First-principles data

1. 4H-SiC, Nb_C defect, 4H polytype, quasi-cubic (k) C site, charge +2, 1 unpaired electron, Nb relaxed off the site, no free-carrier scattering, 1e20 defects/cm³, 300 K, relaxation-time approximation: r2SCAN + T-matrix and Boltzmann transport (remark: this method missed its lab check on dopants that give free carriers; the defect's scattering is probably a little low; leaves out scattering by the defect's spin or reorientation) phonon frequency (below which 50% of the heat is carried) 2.1 THz, phonon mean free path (below which 50% of the heat is carried) 2300 nm
2. zinc-blende AlP, Sb_Al defect, charge +2, no free-carrier scattering, 1e20 defects/cm³, 300 K, relaxation-time approximation: HSE06 (partly with r2SCAN force constants) + T-matrix and Boltzmann transport (remark: the same calculation in r2SCAN missed its lab check on dopants that give free carriers; the defect's scattering is probably a little low) phonon frequency (below which 50% of the heat is carried) 3.4 THz, phonon mean free path (below which 50% of the heat is carried) 69 nm
3. monoclinic HfO2, Y_Hf defect, charge -1, no free-carrier scattering, 1e20 defects/cm³, 300 K, relaxation-time approximation: HSE06 (partly with r2SCAN force constants) + T-matrix and Boltzmann transport (remark: the same calculation in r2SCAN missed its lab check on dopants that give free carriers; the defect's scattering is probably a little low; the host's anharmonic force constants fit less well than usual) phonon frequency (below which 50% of the heat is carried) 2.2 THz, phonon mean free path (below which 50% of the heat is carried) 43 nm
4. zinc-blende GaAs (F-43m), Cl on As's site, neutral, Cl relaxed off the site, 1e20 defects/cm³, 300 K, relaxation-time approximation: r2SCAN + T-matrix and Boltzmann transport (remark: this method missed its lab check; rough, as an atom is too loosely held to be harmonic) phonon frequency (below which 50% of the heat is carried) 2.0 THz, phonon mean free path (below which 50% of the heat is carried) 39 nm